Al5Co2Cu2Ir (C2/m) by r2SCAN → D(E) averaged from about 0.2 eV below to about 0.2 eV above EF 0.441 states/eV per atom
Ta4Pt5Zn (P4/mmm), (101) surface, 11.1 Å film by r2SCAN → D(E) averaged from about 0.2 eV below to about 0.2 eV above EF 0.612 states/eV per atom
In4PAs3 (R-3m) by r2SCAN → D(E) averaged from about 0.2 eV below to about 0.2 eV above EF 0.531 states/eV per atom
AlGa2Sr (Pnma), (001) slab, film thickness 17.2 Å by TASK → D(E) averaged from about 0.2 eV below to about 0.2 eV above EF 0.228 states/eV per atom
CrRu2 (C2/m), (100) slab, film thickness 9.3 Å by r2SCAN → D(E) averaged from about 0.2 eV below to about 0.2 eV above EF 1.089 states/eV per atom
In2Rh (Fm-3m), (111) slab, film thickness 14.5 Å by WC+SOC (remark: doubtful) → D(E) averaged from about 0.2 eV below to about 0.2 eV above EF 0.606 states/eV per atom
MgY2 (Cmcm), (001) surface, 10.8 Å film by r2SCAN → D(E) averaged from about 0.2 eV below to about 0.2 eV above EF 1.391 states/eV per atom
Ge2NiPd (P2_1/m) by HSE06 → D(E) averaged from about 0.2 eV below to about 0.2 eV above EF 0.255 states/eV per atom
IrNiO6Sr2 (I4/m), (100) slab, film thickness 5.5 Å by PBEsol → D(E) averaged from about 0.2 eV below to about 0.2 eV above EF 0.402 states/eV per atom, spin polarisation in the vicinity of the Fermi level 5.77 %, maximum spin magnetic moment on a single atom 0.769 Bohr magnetons
LaMgSn (P4/nmm) by HISS → D(E) averaged from about 0.2 eV below to about 0.2 eV above EF 0.680 states/eV per atom
CCr2Ga (R-3m), (11-20) slab, film thickness 5.7 Å by HSE06 → D(E) averaged from about 0.2 eV below to about 0.2 eV above EF 0.217 states/eV per atom, spin polarisation in the vicinity of the Fermi level -11.32 %, maximum spin magnetic moment on a single atom 2.686 Bohr magnetons
Al3Ti4 (P6_3/m), (0001) slab, film thickness 6.7 Å by r2SCAN → D(E) averaged from about 0.2 eV below to about 0.2 eV above EF 1.093 states/eV per atom
CsEuS2 (R-3m) by r2SCAN → D(E) averaged from about 0.2 eV below to about 0.2 eV above EF 0.563 states/eV per atom, mean Fermi speed 1.396 10⁵ m/s, spin polarisation in the vicinity of the Fermi level 99.98 %, maximum spin magnetic moment on a single atom 6.120 Bohr magnetons
Mo13V2 (P-1), (010) slab, film thickness 12.7 Å by BLYP → D(E) averaged from about 0.2 eV below to about 0.2 eV above EF 0.776 states/eV per atom
Au3La2Pd2 (C2/m), (001) slab, film thickness 20.1 Å by r²SCAN+SOC → D(E) averaged from about 0.2 eV below to about 0.2 eV above EF 0.440 states/eV per atom
Bi2Ca3Pd4 (C2/m), (110) slab, film thickness 8.4 Å by r²SCAN+SOC → D(E) averaged from about 0.2 eV below to about 0.2 eV above EF 0.461 states/eV per atom
Ag3Au2La4 (P-3m1), (11-20) slab, film thickness 10.2 Å by HSE06 → D(E) averaged from about 0.2 eV below to about 0.2 eV above EF 0.807 states/eV per atom
HfMgNiZn (F-43m), (110) slab, film thickness 6.7 Å by HSE06 → D(E) averaged from about 0.2 eV below to about 0.2 eV above EF 0.536 states/eV per atom
LaNiRhSi2 (P4/nmm) by PBEsol → D(E) averaged from about 0.2 eV below to about 0.2 eV above EF 0.416 states/eV per atom
Ba2PdSr3 (Immm), (100) slab, film thickness 11.0 Å by r²SCAN+SOC → D(E) averaged from about 0.2 eV below to about 0.2 eV above EF 1.089 states/eV per atom
Ga4Mg2Zn3 (Fmmm), (110) slab, film thickness 8.8 Å by r2SCAN (remark: doubtful: the cells may differ in a second way, such as a distortion that only some of them made, so their differences needn't come from the stated change) → D(E) averaged from about 0.2 eV below to about 0.2 eV above EF 0.290 states/eV per atom
Heusler CuNi2Sb, (110) slab, film thickness 10.4 Å by MS-B86bl → D(E) averaged from about 0.2 eV below to about 0.2 eV above EF 0.604 states/eV per atom
AlCuNi2 (I4/mmm), (100) slab, film thickness 3.7 Å by r²SCAN+rVV10 → D(E) averaged from about 0.2 eV below to about 0.2 eV above EF 0.605 states/eV per atom
Au2Ag3Cu2 (Cmmm) by r2SCAN → D(E) averaged from about 0.2 eV below to about 0.2 eV above EF 0.268 states/eV per atom